Calculated properties

Compound, Case, Method, Remark, Result
aqueous cleavage of the Si-O bond of Si(OSiH3)2(CH3)-OSiH3 (a cluster model of a low-k organosilicate) by H2O2 (keeping its O-O bond), "3 further explicit waters, etchant at 1 mol/L, associative path", ωB97M-V/SMD//B3LYP-D4, "this method missed its lab check; in ωB97M-V/SMD it lies below a neighboring minimum, so is no barrier from that side", "Gibbs energy of the first transition state relative to the separated reactants (Si-O forms and 2 H transfers, 25 °C) 108.0 kJ/mol; Gibbs energy of the second transition state relative to the separated reactants (Si-O breaks and 2 H transfers, 25 °C) 105.8 kJ/mol"
the aqueous cleavage of the Si-C bond of SiF3-CH3 (a cluster model of a low-k organosilicate) by acid hydrolysis with H3O⁺, "1 further explicit water, etchant at 1 mol/L, associative path", r²SCAN-D4/SMD//B3LYP-D4, "this method missed its lab check; no saddle was found, so a constrained structure stands in for it; in ωB97M-V/SMD it lies below a neighboring minimum, so is no barrier from that side; with so few waters the separated reactants lie too high, so the etchant seems too reactive", "Gibbs energy of the first transition state relative to the separated reactants (Si-O forms, 25 °C) 81.7 kJ/mol"